DFT results

crystal  symmetry  system  functional  remark  result
HfZrO$_{4}$  Pc  complex formed by F replacing O and La replacing Zr (F$_\text{O}$–La$_\text{Zr}$), polar orthorhombic phase, Hf and Zr in alternate (001) planes, charge +1, spin 1/2, on the O site with 2 Hf and 1 Zr at a mean 2.11 Å, about C1 symmetry, nucleus: O with 1 O at 2.07 Å, 1 Hf at 2.09 Å, 1 Zr at 2.12 Å and 1 La at 2.32 Å, with the most spin  DD-PBE0 on HSE06 geometries  a lower, rearranged state exists  isotropic ¹⁷O hyperfine coupling a -56.3 MHz; axial ¹⁷O hyperfine coupling b (A∥ = a + 2b) -84.6 MHz; quadrupole coupling eQVzz/h of ¹⁷O -8.75 MHz; net spin on the atom (in its Voronoi cell) 0.514 electrons
distorted form of the adsorbate-free c-TaN(100) surface  -  surface Ta atom (bonded to 5 N, and to S of the adsorbate; 0.6 Å below the adsorbate-free surface's top heavy atom) beside intact adsorbed MeSH, coverage 0.65 per nm²  PBEsol ΔSCF on r2SCAN+rVV10 geometries  its lab check passed, but had no case like this; the thin slab distorts; the surface is metastable, as it has a lower form; the slab is probably too thin, so it may be 0.4 eV off  core-level Ta 4f7/2 binding-energy shift (relative to the substrate's own line) -0.17 eV
4H-SiC(0001), with one H on each top Si atom, after replacing 12.2 H per nm² by I  -  0.98 nm² cell  r2SCAN+rVV10  a rebuilt layer, which a real surface needn't reach; on the hexagonally stacked one of this polytype's two terraces; this method missed its lab check on level shifts  highest occupied level of the slab's upper half (relative to vacuum) -5.72 eV; lowest unoccupied level of the slab's upper half (relative to vacuum) -5.02 eV
A-type La$_{2}$O$_{3}$  -  complex formed by Ge replacing La and H at an interstitial site (Ge$_\text{La}$–H$_\text{i}$), charge +2, C1 symmetry, atom: the defect's H, with 1 O and 3 La as neighbours  DFT (r2SCAN)  -  on-site force constant (stiffest axis, with all other atoms held) 43.9 eV/Å²; on-site force constant (middle axis, with all other atoms held) 2.54 eV/Å²; on-site force constant (softest axis, with all other atoms held) 1.85 eV/Å²; harmonic zero-point energy with H less that with D 88 meV
a 3-atom Ta cluster on β-Si3N4(10-10) with 4.5 NH2 and 4.5 NH per nm²  -  lowest heaped or upright form  r2SCAN+rVV10  may include a change of the surface itself  shortest Ta-Ta distance within the cluster 2.41 Å; shortest distance to a surface N atom 2.26 Å; net Bader charge on the cluster 0.29 e; net Hirshfeld spin moment on the cluster 2.5 μB; adhesion energy against the free cluster frozen in this shape (positive if bound) 3.60 eV
out-diffusion of N at the C54-TiSi$_{2}$(131) surface terminated by both Si and Ti  -  axes a < b < c, 1.4 N atoms/nm², from its most stable site 2.15 to 4.3 Å deep to that up to 2.15 Å deep  rev-vdW-DF2  not checked against measurements; not the effective barrier, as the route passes a lower minimum that would trap the atom  energy of the saddle point relative to the starting site (without zero-point energy) 0.65 eV
hydroxylated α-cristobalite SiO$_{2}$(101) (single silanols, 4.9 OH/nm²)  -  Sc atom (in C10H10O3Sc; bonded to 6 C, and to 2 O of the surface) of the adsorbed product of the step O-Sc(C5H5)2* + O3 → O-Sc(C5H5)(C5H5O3)* (earlier: ScCp3 binds at O-H and loses Cp as CpH), coverage 0.61 per nm²  r2SCAN ΔSCF on r2SCAN+rVV10 geometries  its lab check passed, but had no case like this; its calibration, in a metal, may not carry over; the product may have lower forms; less sure for a transition metal in a compound  core-level Sc 2p3/2 binding energy (from the vacuum level of the adsorbate-free surface, calibrated to one measured line) 405.81 eV
cubic C  Fd$\bar{3}$m  Cu at an interstitial site (Cu$_\text{i}$), charge -2, 1 unpaired electron  DFT-PBEsol  from a small supercell, whose images affect the defect strongly  distance from Cu to C (the 5th nearest C) 2.02 Å; stretching force constant between Cu and C (the 5th nearest C) 3.9 eV/Å²
free-standing ZrO$_{2}$ slab (parent phase: monoclinic P21/c, orientation: ($\bar{1}$11), cation layers: 6)  -  2×1 cell, bare, doped with 2 Al for Zr and 1 O vacancy per 89 Å² cell, dopants in the middle layers  one-shot HSE06 on r2SCAN+rVV10 orbitals and geometries  not checked against measurements; the k-mesh can miss a band edge  ionisation energy (face with the higher vacuum level) 7.59 eV; ionisation energy (face with the lower vacuum level) 7.53 eV; electron affinity (face with the higher vacuum level) 2.52 eV; electron affinity (face with the lower vacuum level) 2.46 eV; calculated band gap (counting any surface states) 5.07 eV
monoclinic HfO$_{2}$ ($\bar{1}$11) surface after fluorination (18.3 × 10¹⁴ F atoms/cm²)  -  surface Hf atom (bonded to 4 F and 4 O; 2.2 Å below the adsorbate-free surface's top heavy atom) beside intact adsorbed HNMe2, coverage 0.76 per nm²  PBEsol ΔSCF on r2SCAN+rVV10 geometries  its lab check passed, but had no case like this; the surface is metastable, as it has a lower form; a bond of the surface opens; less sure for a transition metal in a compound  core-level Hf 4f7/2 binding-energy shift (relative to the substrate's own line) 0.92 eV
one Re atom on free-standing monolayer 1H-MoSe2 with O in place of one Se of the upper face  -  -  r2SCAN+rVV10  not checked against measurements; a trap on the path costs more to leave; leaving the opening costs more  barrier to pass through the sheet from where it lands (from above) 0.23 eV; barrier to pass through the sheet from where it lands (from below) 1.78 eV
a single Au adatom on W(110) under 1.5% of biaxial compression  -  -  r2SCAN+rVV10  this method missed its lab check on metal adatoms  adsorption energy from the free atom (negative if bound) -4.182 eV
ζ-Nb$_{2}$O$_{5}$  -  Co at an interstitial site (Co$_\text{i}$)  hybrid DFT (HSE06)  a lower state may be missing; this method missed its lab check on levels  emission width at 300 K (electron capture at charge +4) 0.61 eV
Ru(dmpd)2 adsorbed on Ru(0001) precovered with 3.8 NH per nm²  -  1.59 nm² cell, dmpd: 2,4-dimethylpentadienyl  rev-vdW-DF2  this method missed its lab check on clean surfaces  adsorption energy (negative if bound) -0.72 eV
bare β-Ga2O3(010)  -  surface Ga atom (bonded to 3 O, and to C of the adsorbate; 0.1 Å above the adsorbate-free surface's top heavy atom) beside reacted GaMe3 (split into C2H6Ga (on O) and CH3 (on Ga)), coverage 0.73 per nm²  r2SCAN ΔSCF on r2SCAN+rVV10 geometries  its lab check passed, but had no case like this; the surface is metastable, as it has a lower form; other products may be lower  core-level Ga 2p3/2 binding-energy shift (relative to the substrate's own line) -0.47 eV; initial-state part of the Ga 2p3/2 shift (relative to the substrate's own line) -0.34 eV; final-state (screening) part of the Ga 2p3/2 shift (relative to the substrate's own line) -0.13 eV
AlN  -  complex formed by O replacing N and Zr replacing Al (O$_\text{N}$–Zr$_\text{Al}$), charge -1, spin 1/2, about Cs symmetry, nucleus: Al with 4 N at 1.88 to 1.90 Å, 5.32 Å from the atom with the most spin, mean of 2 alike  r2SCAN on HSE06 geometries  -  quadrupole coupling eQVzz/h of ²⁷Al 1.61 MHz; net spin on the atom (in its Voronoi cell) 0.005 electrons